{"formula": "C18H24MgN2O10", "sg": "P-1, No. 2", "xc": "hybrid DFT (HSE06)", "theoretical minimum direct band gap [eV]": 4.18, "theoretical band gap with SOC [eV]": 4.17}
{"formula": "Y2Ir2Sn", "sg": "C2/c", "xc": "DFT (r2SCAN)", "ħω_p [eV]": 2.56, "rms Fermi velocity ⟨v_F²⟩^(1/2) [×10⁵ m/s]": 2.76, "ρλ [×10⁻¹⁶ Ω m²]": 22.5, "ωp,min [eV]": 2.21, "maximum plasma frequency [eV]": 2.86, "ρλ along the most favorable axis [×10⁻¹⁶ Ω m²]": 18.5}
{"formula": "In3ZrSc4", "sg": "I4/mmm, No. 139", "xc": "DFT (r2SCAN)", "λ_dip (reflectance) [nm]": 410, "reflectivity at the bottom of the spectral dip [%]": 42}
{"formula": "PdLaGe", "sg": "I4_1md, No. 109", "xc": "DFT (r2SCAN)", "ρ × λ (worst axis) [×10⁻¹⁶ Ω m²]": 32.7}
{"formula": "pyrochlore thulium titanate", "xc": "hybrid DFT (HSE06)", "remark": "4f levels left out", "theoretical minimum direct band gap [eV]": 4.42}
{"formula": "MgIrSb", "sg": "F-43m", "xc": "DFT (r2SCAN)", "number of 5d electrons per iridium atom in filled states": 8.5, "mean energy of the filled iridium 5d states measured from the Fermi level [eV]": -2.60, "number of 5s electrons per antimony atom in filled states": 1.7, "mean energy of the filled antimony 5s states measured from the Fermi level [eV]": -10.15, "number of 5p electrons per antimony atom in filled states": 3.6, "mean energy of the filled antimony 5p states measured from the Fermi level [eV]": -4.00}
{"formula": "monazite europium(III) phosphate", "xc": "DFT (r2SCAN)", "magnetisation μ0M [T]": 0.98}
{"formula": "Pt7Ba2O18", "sg": "P-1, No. 2", "xc": "DFT (r2SCAN)", "average Bader volume of Ba [Å^3]": 21.6, "average Bader volume of Pt [Å^3]": 12.2, "average Bader volume of O [Å^3]": 11.1}